LaYMo2B2N2 in P4mm by PET-OMat-S (machine-learned potential) (remark: without LO-TO splitting) -> highest zone-center phonon 1012 cm⁻¹
Hg2MgCl6 in C2/m, No. 12 by HSE06+D3(BJ) -> volume 24.1 Å³ per atom
SnLi2N2 in P-3m1, No. 164 by HSE06 hybrid DFT -> computed smallest direct gap 3.585 eV
Zn2SnGeBi4 in I-4, No. 82 by GGA-PBEsol (remark: without LO-TO splitting) -> highest zone-center phonon 182 cm⁻¹
Sn3WHf2 in R-3m, No. 166 by HSE06 hybrid DFT -> elastic constant C33 277.9 GPa, elastic constant C44 45.80 GPa, Poisson's ratio (Hill average) 0.418, longitudinal speed of sound in a polycrystal 3.728 km/s, transverse speed of sound in a polycrystal 1.398 km/s, elastic Debye temperature 171.5 K
Mo5Ta in Cmmm, No. 65, (001)-plane biaxial strain: +2% by GGA-PBEsol (remark: doubtful) -> energy relative to the unstrained cell 16.09 meV/atom
CdPd2Pt in P4/mmm, No. 123 by HSE06 hybrid DFT -> computed band gap 0.00 eV
ZrNa2Cs2S3Se in P1, No. 1 by PET-OMat-S (machine-learned potential) -> formation energy -1.36 eV per atom